Simulation summary

Crystal  System  Theory  Hirshfeld charge on the Pt in the first reactant [e]  N-N distance (reacting bond in the second reactant) [Å]  N-N Mayer bond order (reacting bond in the second reactant)  Hirshfeld charge on the N at the reaction site in the second reactant [e]
gas-phase oxidative addition of N2H4 at Pt(CH3)2(cod) to form Pt(CH3)2(NH2)2(cod)  cod: 1,5-cyclooctadiene  ωB97X-D3(BJ)  0.36  1.42  1.08  -0.23